{"compound": "BeZnAl2As2Te2", "space_group": "P-421m", "system": "Zn(Al)", "method": "the study of a defect (r²SCAN, against HSE06's band edges)", "E_f(defect) at EF = (EV + EC)/2 for the most favorable chemical potentials [eV]": -0.19}
{"compound": "Ca3SiO", "space_group": "Pnma", "system": "Ag on Ca's site", "method": "the study of a defect (r²SCAN, against HSE06's band edges)", "E_f(defect) at EF = (EV + EC)/2 for the most favorable chemical potentials [eV]": 1.16}
{"compound": "La4TiO4Se4", "space_group": "C2/m", "system": "interstitial H", "method": "the study of a defect (r²SCAN, against HSE06's band edges)", "E_f(defect) at EF = (EV + EC)/2 for the most favorable chemical potentials [eV]": 0.72}
{"compound": "BaCa7Cd2O10", "space_group": "R-3m", "system": "Na(Ca)", "method": "the study of a defect (r²SCAN, against HSE06's band edges, with one trapped carrier's self-interaction removed)", "E_f(defect) at EF = (EV + EC)/2 for the most favorable chemical potentials [eV]": -0.22}
{"compound": "vaterite LuBO3", "space_group": "C2/c", "system": "interstitial Li", "method": "the study of a defect (r²SCAN, against HSE06's band edges)", "E_f(defect) at EF = (EV + EC)/2 for the most favorable chemical potentials [eV]": 0.47, "Li_i formation energy (EF at midgap, elemental Li reference) [eV]": -0.53}
{"compound": "GaAl(BO3)2", "space_group": "P2/c", "system": "F(O)", "method": "the study of a defect (r²SCAN, against HSE06's band edges, with one trapped carrier's self-interaction removed)", "E_f(defect) at EF = (EV + EC)/2 for the most favorable chemical potentials [eV]": 1.52}
{"compound": "CuSi2BN4", "space_group": "Pmn21", "system": "Fe(B)", "method": "the study of a defect (r²SCAN, against HSE06's band edges)", "E_f(defect) at EF = (EV + EC)/2 for the most favorable chemical potentials [eV]": 0.88}
{"compound": "hexaindium heptasulfide", "space_group": "P21/m", "system": "H(i)", "method": "the study of a defect (r²SCAN, against HSE06's band edges, with one trapped carrier's self-interaction removed)", "E_f(defect) at EF = (EV + EC)/2 for the most favorable chemical potentials [eV]": 1.35}
{"compound": "YRhO3", "space_group": "Cmcm", "system": "Sr(Y)", "method": "the study of a defect (r²SCAN, against HSE06's band edges)", "E_f(defect) at EF = (EV + EC)/2 for the most favorable chemical potentials [eV]": 0.26}
{"compound": "BaSrO2", "space_group": "R-3m", "system": "N(O)", "method": "the study of a defect (r²SCAN, against HSE06's band edges)", "E_f(defect) at EF = (EV + EC)/2 for the most favorable chemical potentials [eV]": 1.29}
{"compound": "LuAP perovskite", "system": "Li(i)", "method": "the study of a defect (r²SCAN, against HSE06's band edges, with one trapped carrier's self-interaction removed)", "E_f(defect) at EF = (EV + EC)/2 for the most favorable chemical potentials [eV]": 2.22, "Li_i formation energy (EF at midgap, elemental Li reference) [eV]": 1.55}
{"compound": "CaZnGeO4", "space_group": "Pnma", "system": "Co(Zn)", "method": "the study of a defect (r²SCAN, against HSE06's band edges)", "E_f(defect) at EF = (EV + EC)/2 for the most favorable chemical potentials [eV]": 0.01}